First-principles data

GW (G0W0 from r2SCAN) predicts that KNaBa₂Br₆ in R3 ((0001)-plane biaxial strain: +1.5%, cell clamped out of plane) has a calculated E_g (direct) of 7.074 eV. DFT (r2SCAN) predicts that Ru2Co2Ni in P2/m (-1% biaxial strain in the (001) plane) has an average volume per atom of 12.0 A^3/atom. DFT (r2SCAN) gives Y2AgO2 in Fmmm an average volume per atom of 18.2 A^3/atom. DFT (LDA) predicts that TlScCdF₆ in P312 (remark: doubtful: it relaxed to a cell whose proportions differ from the given one's by over 8%) has a CBM effective mass of 0.69 mₑ. DFT-PBEsol predicts that SrAgIn in Imm2 has an average volume per atom of 26.5 A^3/atom. BLYP+D3(BJ) predicts that Na₂CsNbO₄ in I4̄2m ((001)-plane biaxial strain: -3%, cell clamped out of plane) has a static dielectric constant ε_0 of 5.9. hybrid DFT (HSE06) gives LaMg in Imma (in the LaIn lattice) a density of states within about 0.2 eV of the Fermi energy of 0.836 states/eV per atom and an average electron speed at the Fermi level of 3.381 10⁵ m/s. PET-OMat-S (machine-learned potential) predicts that PdAuAgIn in Pmmm (remark: without LO-TO splitting) has a maximum zone-center phonon frequency (no LO-TO splitting) of 155 cm⁻¹. r2SCAN+D3(BJ) gives MoVSe₄ in P6̄m2 (remark: without LO-TO splitting) a maximum zone-center phonon frequency (no LO-TO splitting) of 361 cm⁻¹. hybrid DFT (HSE06) gives HfIr2In in Fm-3m a density of states within about 0.2 eV of the Fermi energy of 0.657 states/eV per atom. hybrid DFT (HSE06) predicts that ZrRu₂N₃ in P4/mmm has a magnetic moment of 0.23 μB/atom. TASK predicts that NaIn₃P₂Te₂ in P4̄m2 (biaxial ε_∥ = -3%, (001) plane) has a calculated band gap of 1.50 eV. DFT (LDA) predicts that In₂GaAlAs₄ in P3m1 has an average volume per atom of 24.8 A^3/atom. DFT (r2SCAN) gives AlSiCN in P3m1 (biaxial ε_∥ = -1.2%, (0001) plane) a static dielectric constant ε_0 of 9.2. DFT (r2SCAN) predicts that MnRuAl in P4/nmm has a calculated band gap of 0.00 eV. MACE-MPA-0 (machine-learned potential) gives Ag₂InBSe₄ in I4̄ (remark: without LO-TO splitting) a maximum zone-center phonon frequency (no LO-TO splitting) of 493 cm⁻¹. DFT (r2SCAN) predicts that MnAlTe in F4̄3m (remark: not the ground state) has a density of states within about 0.2 eV of the Fermi energy of 0.597 states/eV per atom, an average electron speed at the Fermi level of 3.691 10⁵ m/s, a spin polarization near the Fermi level of -84.72 % and a largest local magnetic moment (spin contribution) of 4.267 μ_B. r2SCAN+SOC gives Au2Al in Cmc21 a density of states within about 0.2 eV of the Fermi energy of 0.270 states/eV per atom. DFT-PBEsol predicts that TiIr₂Cu in I4/mmm has a formation energy from the elements of -0.45 eV atom⁻¹. DFT-PBEsol gives TiSnS₂Te₂ in C2 a formation energy from the elements of -0.43 eV atom⁻¹. Experiment gives unstrained SrHfO3 (cubic perovskite, Pm-3m) a band gap of 6.1 eV. DD-r2SCANH+SOC predicts that SrHfO₃ in Cmcm (biaxial ε_∥ = -1.5%, (001) plane) has a calculated band gap of 5.72 eV. HISS+SOC predicts that HgBe₂S₂Se in R3m has a bulk modulus K of 77 GPa. mBEEF predicts that RbNaCdSe₂ in I4̄m2 has a formation energy from the elements of -1.07 eV atom⁻¹. DFT-PBEsol predicts that Cd₂Zn₅S₄Se₃ in R3m has a CBM effective mass of 0.12 mₑ.